Simulation summary

[r2SCAN+rVV10] rhombohedral MgCN2 [R-3m, no. 166]: closest approach in energy of the next band to the lowest conduction band in the vicinity of the CBM = 3.05 eV, smallest principal value of the conduction-band effective mass tensor = 0.78 m₀, effective electron mass mn* in the direction of largest mass = 1.07 m₀, magnitude of the exchange splitting of the conduction band edge = 0.00 eV, energy of the next band above the CBM at the same k-point, relative to the CBM = 3.41 eV, minimum splitting between the top two valence bands near the VBM = 0.00 eV